First-principles data

| formula | space group | theory | bandgap pressure coefficient αP [meV/GPa] | calculated dE_g/d ln V [eV] | calculated dE_g^dir/d ln V [eV] | K [GPa] |
|---|---|---|---|---|---|---|
| orthorhombic AgInTeS₄ | No. 74 | r2SCAN | -3.3 | 0.21 | -0.18 | 64.6 |